Simulation summary

| formula | symmetry | functional | volume [Å³/atom] |
|---|---|---|---|
| Ca4Co4SiGeN2 | C2/m | MACE-MPA-0 (machine-learned potential) | 16.5 |
| Ti3W4 | Fmm2 | PET-OMat-S (machine-learned potential) | 16.4 |
| Co4 Ir3 | R-3m | r2SCAN | 12.6 |
| Al1 Ga1 P1 Sb1 | Pm | vdW-DF-C09 | 24.7 |
| rock-salt CaSe | Fm-3m | PET-MAD-S 1.6 (machine-learned potential) | 26.2 |
| Hf3 O1 Zr1 | Pm-3m | PBEsol | 17.8 |
| Cu9AlIn2 | Immm | PET-OMat-S (machine-learned potential) | 13.6 |
| Ir6 Ni1 Pd1 Pt4 | P-1 | r2SCAN+rVV10 | 14.2 |